CaYInBr6 (P-31c) by r²SCAN+rVV10 → average Bader charge of Ca 1.56 e, average Bader charge of Y 2.09 e, average Bader charge of In 0.79 e, average Bader charge of Br -0.74 e
TlUBr6 (Cc) by r²SCAN+rVV10 → average Bader charge of Tl 0.73 e, average Bader charge of U 2.26 e, average Bader charge of Br -0.50 e
BaCoF4 (I4/mcm) by r²SCAN+U → average Bader charge of Ba 1.74 e, average Bader charge of Co 1.52 e, average Bader charge of F -0.81 e
RuPd8 (I4/mmm) by r²SCAN → average Bader charge of Ru 0.47 e, average Bader charge of Pd -0.06 e
C14H10Hg2S2 (P-1) by r²SCAN+rVV10 → average Bader charge of Hg 0.60 e, average Bader charge of C -0.16 e, average Bader charge of H 0.05 e, average Bader charge of S 0.26 e
C6H24F2N12O10P2 (P1) by r²SCAN+rVV10 → average Bader charge of C 1.93 e, average Bader charge of H 0.53 e, average Bader charge of P 3.86 e, average Bader charge of O -1.43 e, average Bader charge of N -1.33 e, average Bader charge of F -0.85 e
K3SmTb2S6 (C2/m) by r²SCAN+rVV10 → average Bader charge of K 0.80 e, average Bader charge of Sm 1.95 e, average Bader charge of Tb 1.96 e, average Bader charge of S -1.38 e
Ba2Au4SnGe3 (P-4m2) by r²SCAN → average Bader charge of Ba 1.32 e, average Bader charge of Au -0.81 e, average Bader charge of Sn 0.38 e, average Bader charge of Ge 0.07 e
CaCuAg (P-6m2) by r²SCAN → average Bader charge of Ca 1.40 e, average Bader charge of Cu -0.55 e, average Bader charge of Ag -0.85 e
BeZnSn2As4 (I-4) by r²SCAN → average Bader charge of Be 1.57 e, average Bader charge of Zn 0.57 e, average Bader charge of Sn 0.81 e, average Bader charge of As -0.94 e
YbAg2 (I4/mmm) by r²SCAN → average Bader charge of Yb 1.36 e, average Bader charge of Ag -0.68 e
Pb2TeO6 (P-31c) by r²SCAN → average Bader charge of Pb 1.86 e, average Bader charge of Te 3.37 e, average Bader charge of O -1.18 e
La2Al2Sn (Cmcm) by r²SCAN → average Bader charge of La 1.32 e, average Bader charge of Al -0.36 e, average Bader charge of Sn -1.92 e
SrRh2Sb (R-3m) by r²SCAN → average Bader charge of Sr 1.41 e, average Bader charge of Rh -0.70 e, average Bader charge of Sb -0.01 e
MnPd9Zn2 (P4/mmm) by r²SCAN → average Bader charge of Mn 0.98 e, average Bader charge of Pd -0.24 e, average Bader charge of Zn 0.57 e
Ba4SrAu3 (Cc) by r²SCAN → average Bader charge of Ba 1.06 e, average Bader charge of Sr 0.93 e, average Bader charge of Au -1.72 e